Simulation summary

When CsGa2SbTe2 (space group P-4m2, #115) is calculated with r²SCAN+rVV10 with independent particles and HSE06's gap, where absorption reaches 1 per μm, the photon energy at which the absorption coefficient reaches 1 μm⁻¹ is 1.12 eV.

When NiMn4O5 (space group I4/m, #87) is calculated with r²SCAN+U, the maximum atomic magnetic moment μ_max is 4.22 μ_B, the magnetization is 0.00 T and the energy of the lowest non-ferromagnetic order relative to the ferromagnetic state is -76 meV per magnetic atom.

We ran r²SCAN+rVV10 on PdSeS (space group Cc, #9) and found that its enthalpy of formation is -0.31 eV per atom.

When MgP4Te (space group Pc, #7) is calculated with r²SCAN+rVV10, the magnetic moment is 0.00 μ_B/atom.

When La3Sc2Al3O12 (space group Ia-3d) is calculated with an optimally tuned hybrid (PBE-based, with a spin-orbit correction), the calculated direct–fundamental bandgap difference (optimally tuned hybrid functional) is 0.00 eV.

When the Ag2CuTaS4 (101) surface (space group P-42m, #111) is calculated with r2SCAN, the surface energy is 0.47 J m-2.

We ran Meep, on r²SCAN with the gap of HSE06 on LiIn3AlGeSb3 (space group Cm, #8) and found that its 365 nm extinction ratio as a wire-grid polarizer is 58.8 dB and its wire grid polarizer transmission (365 nm) is 57 %.

We ran PBEsol on ZrNb3Ge2 (space group I4mm, #107) and found that its B0 is 169 GPa.

When ordered W0.75Mo0.25 (space group Fm-3m, #225) is calculated with r2SCAN, the ρ is 16.97 g/cc, the energy relative to competing phases is 2 meV/atom, the E_coh per atom is 7.39 eV per atom and the density of states at the Fermi energy is 0.45 per eV per atom.

When YAl3(BO3)3(OH)3 (space group R3, #146) is calculated with r²SCAN+rVV10, the enthalpy of formation is -2.70 eV per atom.

When AgGaSnSiP4 (space group Pc, #7) is calculated with r2SCAN, the κL along the highest-κ direction at 300 K (r2SCAN, BTE) is 13.70 W m⁻¹ K⁻¹ and the fraction of bulk lattice thermal conductivity retained at a grain size of 50 nm at 300 K (r2SCAN) is 18 %.

When ScW2C3 (space group P6_3/mmc, #194) (wavelength: 633, thickness: 10) is calculated with PBEsol, the plasma energy (minimum over polarisation directions) is 3.77 eV, the ratio of the two largest principal plasma energies (smaller/larger) is 1, the reflectance R at λ = 633 nm is 34 %, the plasmonic quality factor −ε1/ε2 at 633 nm is 0.00, the L* value is 69 and the CIE a* is -4.

When ordered In0.5Ga0.5Se (space group R3m, #160) is calculated with HSE06+D3, the enthalpy of formation is -0.61 eV per atom.

We ran r²SCAN+rVV10 on CaInSe2 (space group Fd-3m, #227) and found that its B0 is 53 GPa.

When Mo2AlSi3 (space group P3112) is calculated with r2SCAN, the enthalpy of formation is -0.45 eV per atom.

We ran r²SCAN's bands fitted to HSE06's (with spin-orbit coupling) on CaPo (space group P6_3/mmc, #194) (temperature: 900, bands: hse06, carriers: electrons, doping: 19) and found that its band-gap energy of the bands employed, from HSE06 with spin-orbit coupling (SOC) is 1.27 eV.

When the C54 NbSi2 (311) surface is calculated with r2SCAN, the workfunction is 4.41 eV. Experimentally, NbSi2 (P6222) has a work function of 4.19 eV (298 K).

When Tl2MgNiGaAl9F36 (space group P-1, #2) is calculated with r2SCAN (remark: the magnetic order is undecided), the maximum atomic magnetic moment μ_max is 1.73 μ_B, the magnetization is 0.04 T and the energy of the lowest non-ferromagnetic order relative to the ferromagnetic state is 0.0 meV per magnetic atom.

When Ni4Nb2O9 (space group Pnna) is calculated with r²SCAN+U with the gap of HSE06, with independent particles, the extinction coefficient k of the film at 193 nm is 1.11 and the optical constant n of the film at a wavelength of 193 nm is 2.41.

We ran PBEsol on Fe4RuSi5 (space group R-3m, #166) and found that its magnetic moment is 0.00 μ_B/atom.

When the Ca3Mg6Ge2Si3 (11-20) surface (space group P6_3/m, #176) is calculated with r2SCAN (remark: may be polar), the surface energy is 0.97 J m-2.

When Sc5Ta2C4N3 (space group R-3m, #166) is calculated with r²SCAN, with independent particles, the extinction coefficient k of the film at 248 nm is 1.68 and the optical constant n of the film at a wavelength of 248 nm is 2.70.

When MgAlB6 (space group Cmce) is calculated with r2SCAN, the calculated minimum vertical gap between the valence and conduction bands is 0.85 eV.

We ran HSE06 on ordered Mg0.5Cd0.5S (space group P3m1, #156) and found that its calculated band gap is 2.44 eV.

When ordered Ta3W0.5Mo2.5N4 (space group Pmm2, #25) is calculated with r2SCAN, the ρ is 13.34 g/cc, the energy relative to competing phases is 75 meV/atom, the E_coh per atom is 6.96 eV per atom and the density of states at the Fermi energy is 0.27 per eV per atom.

We ran r2SCAN on Mg2AlTaN4 (space group Pc, #7) and found that its enthalpy of formation is -1.36 eV per atom.

We ran r2SCAN on WC-type CrC (space group P-6m2) and found that its ρ is 6.49 g/cc, its energy relative to competing phases is 89 meV/atom, its E_coh per atom is 5.47 eV per atom and its density of states at the Fermi energy is 0.30 per eV per atom.

We ran HSE06 on Rb4Zn9Sb14 (space group C2/c, #15) and found that its magnetic moment is 0.00 μ_B/atom.

We ran r2SCAN on CsHo2Te3 (space group R3m, #160) and found that its rigidity modulus is 21 GPa and its Young's modulus (Y) is 52 GPa.

We ran r2SCAN on FeBe2Al4 (space group Cmmm, #65) and found that its ρ is 3.38 g/cc, its E_coh per atom is 3.89 eV per atom and its density of states at the Fermi energy is 0.172 per eV per atom.

When ScTiN2 (space group R-3m) is calculated with r2SCAN, the magnetic moment is 0.00 μ_B/atom.

When Cu2HgZnBr6 (space group C2) is calculated with r²SCAN+rVV10, the volume is 26.6 Å^3/atom.